Simulation summary

At the r²SCAN+rVV10 level, Zn/W-codoped Hf₀.₅Zr₀.₅O₂ in the antipolar Pbca phase, 3.12 cation% Zn and 3.12 cation% W (zero pressure, one Hf₁₅Zr₁₅ZnWO₆₄ SQS) shows a mean Bader charge of Zn of 1.42 e, a mean Bader charge of Hf of 2.73 e, a mean Bader charge of Zr of 2.69 e, a mean Bader charge of W of 3.13 e and a mean Bader charge of O of -1.34 e.

At the r²SCAN+rVV10 level, rock salt ZnO with Na on 8.33% of the cation sites and Y on 8.33% of the cation sites (stress-free, one quasi-random Zn40Na4Y4O48 cell) shows a mean Bader charge of Zn of 1.32 e, a mean Bader charge of Y of 2.16 e, a mean Bader charge of Na of 0.85 e and a mean Bader charge of O of -1.35 e.